crystal & system & functional & remark & result \\
\hline
C-type scandia & Mg replacing Sc (Mg(Sc)), scandium site having 6 oxygen neighbours, mean distance 2.12 Å, excess of spin-up over spin-down worth 2 μB at charge +1 and 1 μB at charge 0 & DD-r²SCAN & the same atoms are lower as another defect; such values missed their lab check & vertical emission energy if radiative (electron capture at charge +1) 4.16 eV; vertical photoionization energy (hole release from charge +1) 2.55 eV \\
Ni(Me-amd)2 adsorbed on Al/Ni-terminated NiAl(110) precovered with 5.5 C2H5 per nm² & 1.64 nm² cell, Me-amd: N,N'-dimethylacetamidinate & r²SCAN+rVV10//rev-vdW-DF2 & a rough estimate, and no saddle & energy to press the molecule through the layer, relative to the gas 0.41 eV \\